Q: What does DFT (r2SCAN) give for bromine solute at the Σ5 (210)[001] coincidence-site-lattice symmetric tilt boundary in bcc molybdenum (most open Mo substitutional site, solute coverage 1/0.89 nm⁻²) (remark: this method missed its lab check)?
A: The E_seg relative to a substitutional site in bulk Mo (negative if bound) is -1.29 eV.